Computed values

Within DFT (r2SCAN), Hf5PbSnB8 (hafnium lead tin boride) [P3m1] is found to have a density of 11.37 g/cm3, an atomization energy per atom of 6.68 eV atom⁻¹ and a density of states at the Fermi energy of 0.182 per eV per atom.
Within DFT (r2SCAN), BaAcSiO3N [Pnma] is found to have a density of 7.11 g/cm3, a decomposition energy ΔE_d (compound minus competing phases) of 25 meV/atom and an atomization energy per atom of 6.23 eV atom⁻¹.
Within DFT (r2SCAN), the Zr-Mn-Fe-Ni compound Zr4Mn3Fe3Ni2 [Amm2] is found to have a density of 7.37 g/cm3, a decomposition energy ΔE_d (compound minus competing phases) of 4 meV/atom, an atomization energy per atom of 4.90 eV atom⁻¹ and a density of states at the Fermi energy of 0.42 per eV per atom.
Sr3YbO4 (strontium ytterbium oxide) [Pm-3m] was studied in DFT (r2SCAN), where its density equals 6.35 g/cm3, its decomposition energy ΔE_d (compound minus competing phases) equals 53 meV/atom and its atomization energy per atom equals 5.32 eV atom⁻¹.
Within DFT (PBEsol), TaV2Ge2C2 [P-3m1] is found to have a density of 8.55 g/cm3, a decomposition energy ΔE_d (compound minus competing phases) of 52 meV/atom and a density of states at the Fermi energy of 0.69 per eV per atom.
Hf3TiGe7TcF32 [Cm] was studied in r²SCAN+rVV10, where its density equals 4.54 g/cm3, its decomposition energy ΔE_d (compound minus competing phases) equals 113 meV/atom and its atomization energy per atom equals 4.94 eV atom⁻¹.
MnFeAs (manganese iron arsenide) [F-43m] was studied in DFT (r2SCAN), where its density equals 6.95 g/cm3, its decomposition energy ΔE_d (compound minus competing phases) equals 216 meV/atom, its atomization energy per atom equals 3.67 eV atom⁻¹ and its density of states at the Fermi energy equals 0.19 per eV per atom.
NaTaO2(SO4) [I4/mcm] was studied in DFT (r2SCAN), where its density equals 4.56 g/cm3, its decomposition energy ΔE_d (compound minus competing phases) equals 27 meV/atom and its atomization energy per atom equals 5.47 eV atom⁻¹.